First-principles data

With HSE06+BSE, we obtain for SrTa2O6 in C2/m, monoclinic a binding energy of the first direct exciton of 1.084 eV, a first bright exciton energy E_X of 4.822 eV and an index of refraction at 589 nm (excitons included) of 2.027.
With SevenNet-l3i5 (machine-learned potential), we obtain for Al2B3P4As in R3m, rhombohedral (-3% (0001) biaxial strain) an energy relative to the unstrained structure of 17.00 meV per atom and a mean in-plane stress σ_∥ (positive = tensile) of -6.283 GPa.
Calculations on Ir2Rh4Al3Cd3 in Pmmm, orthorhombic with HSE06 yield a calculated band gap of 0.00 eV.
With PBEsol+DMFT, we obtain for WRu4NiAl2 in R-3m, rhombohedral (+2.4% (10-10) biaxial strain, out-of-plane dimension fixed) a largest screened d-shell local moment in the paramagnetic phase of 0.260 μ_B, a largest instantaneous d-shell moment m_inst of 1.484 μ_B and a m*/m_band of 1.387.